Formula  Space group  Method  Energy of formation [eV/atom]
Ca2LaGeN  P4/mmm, no. 123  r²SCAN  -1.08